Calculated properties

When Mg3WN3 in Cmcm, orthorhombic is calculated with r2SCAN+SOC (remark: The undoped crystal's own electrons and holes change the coefficient by 10 μV/K or more up to 10²⁰ per cm³ at 300 K, up to 10²⁰ at 600 K and up to 10²¹ at 900 K, and the second set's often at heavier doping and lower temperature too. Those values, of which some even have their sign reversed, hang on the overlap, and on giving electrons and holes the same relaxation time. r2SCAN can close a real gap), the intrinsic electrical conductivity divided by the relaxation time at 300 K is 110 ×10¹⁸ per Ω m s, the intrinsic electrical conductivity divided by the relaxation time at 600 K is 110 ×10¹⁸ per Ω m s and the intrinsic electrical conductivity divided by the relaxation time at 900 K is 110 ×10¹⁸ per Ω m s.
We ran PBEsol+SOC on Cr3Si-type Nb3Sb and found that its critical temperature for superconductivity with Coulomb parameter μ* = 0.10 is 0.11 K and its critical temperature for superconductivity with Coulomb parameter μ* = 0.16 is 0.00 K.
When holes in BeSO4 in I-4 is calculated with HSE06+SOC (remark: The holes are so heavy that they may hop rather than move in bands, which the calculation assumes), the thermopower S with 1e+18 carriers/cm³ at 600 K is 909 uV/K, the thermopower S with 1e+19 carriers/cm³ at 600 K is 711 uV/K, the thermopower S with 1e+20 carriers/cm³ at 600 K is 512 uV/K and the thermopower S with 1e+21 carriers/cm³ at 600 K is 314 uV/K.
When SrAg2SiSeS3 in P1, triclinic is calculated with r2SCAN meta-GGA, the frequency of the highest phonon mode is 536 cm⁻¹, the ω_LO,max at Γ is 536 cm⁻¹, the average phonon frequency is 182 cm⁻¹, the Debye temp. (from avg. phonon frequency) is 350 K, the largest frequency gap in the phonon band structure is 100 cm⁻¹ and the E_ZPE is 33.9 meV/atom.
We ran r2SCAN meta-GGA on La2MnZnAs2O2 in P-4m2, tetragonal (temperature: 300 K) and found that its median v_g (heat carriers, highest-κ direction) is 1.8 km/s and its median relaxation time τ of the heat carriers in the direction of maximum thermal conductivity is 13 ps.
When Sr2MnTaO6 in P21/c, monoclinic (temperature: 300 K) is calculated with r2SCAN+U, the third- to second-order force ratio F_3/F_2 in percent at classical thermal displacements is 14, the 4ph percentage of the scattering rate of heat-carrying modes is 10 and the 100 × κ_C/(κ_P + κ_C) is 18.
We ran HSE06+SOC on holes in the valence band of monoclinic Bi4Ti3O12 and found that its thermopower S with 1e+18 carriers/cm³ at 600 K is 754 uV/K, its thermopower S with 1e+19 carriers/cm³ at 600 K is 556 uV/K, its thermopower S with 1e+20 carriers/cm³ at 600 K is 358 uV/K and its thermopower S with 1e+21 carriers/cm³ at 600 K is 160 uV/K.
When MgZnSe2 in R3m (at 300 K) is calculated with r2SCAN+rVV10, the lattice component of thermal conductivity (κ_l) is 14 W/(m K), the isotope-pure lattice thermal conductivity (LTC) is 15 W/(m K), the lattice thermal conductivity at a grain size of 100 nm is 7.5 W/(m K), the lattice component of thermal diffusivity is 8.7 mm²/s, the isochoric heat capacity Cv is 1.59 MJ/(m³ K) and the heat-capacity-weighted phonon–phonon linewidth in per cent of frequency is 0.77.
We ran r2SCAN+U on Ba2Ti5O9 in Pmm2, orthorhombic and found that its hull distance is 40 meV/atom and its calculated density is 5.49 g/cm3.
We ran HSE06+SOC on electrons in Ba4CaF10 in I4/m and found that its thermopower S with 1e+18 carriers/cm³ at 600 K is -504 uV/K, its thermopower S with 1e+19 carriers/cm³ at 600 K is -308 uV/K, its thermopower S with 1e+20 carriers/cm³ at 600 K is -136 uV/K and its thermopower S with 1e+21 carriers/cm³ at 600 K is -50 uV/K.
We ran r2SCAN and r2SCAN+rVV10 on BaGa2SiSe6 in P1, triclinic (remark: signs depend on the cell's orientation) and found that its electronic contribution to the electro-optic coefficient r33 is -1.76 pm/V, its electronic contribution to the electro-optic coefficient r11 is -2.58 pm/V, its electronic contribution to the electro-optic coefficient r22 is -1.48 pm/V, its electronic contribution to the electro-optic coefficient r12 is -1.61 pm/V, its electronic contribution to the electro-optic coefficient r43 is 1.82 pm/V and its electronic contribution to the electro-optic coefficient r61 is -1.52 pm/V.
When Ba2Ge2Se5 in Pnma is calculated with r2SCAN+rVV10, the c_v at 298 K is 0.265 kJ/(kg K).
We ran r2SCAN meta-GGA on ZnBe2Se3 in Cc (at 600 K) and found that its a-axis lattice thermal conductivity is 9.0 W/(m K), its κ_ph ∥ b is 7.9 W/(m K) and its κ_L along c is 9.2 W/(m K).
When Ca2MgWO6 in P21/c, monoclinic (temperature: 300 K) is calculated with r2SCAN meta-GGA, the lattice component of thermal conductivity (κ_l) is 5.1 W/(m K), the isotope-pure lattice thermal conductivity (LTC) is 5.1 W/(m K), the lattice thermal conductivity at a grain size of 100 nm is 3.6 W/(m K), the lattice component of thermal diffusivity is 1.9 mm²/s, the isochoric heat capacity Cv is 2.75 MJ/(m³ K) and the heat-capacity-weighted phonon–phonon linewidth in per cent of frequency is 2.1.
We ran r2SCAN+U on CaMnSbO6 in P-31c, trigonal and found that its centroid of the Ca-projected phonon DOS is 187 cm⁻¹, its centroid of the Mn-projected phonon DOS is 290 cm⁻¹, its centroid of the Sb-projected phonon DOS is 182 cm⁻¹ and its centroid of the O-projected phonon DOS is 429 cm⁻¹.
When CoSbS in P213, cubic is calculated with r2SCAN meta-GGA, the max. EO coefficient r_ij is 0.67 pm/V, the max. electro-optic FOM (n³r) is 63.1 pm/V, the highest n³r normalized by the relative permittivity in the field direction is 2.36 pm/V and the refractive index (RI) is 4.55.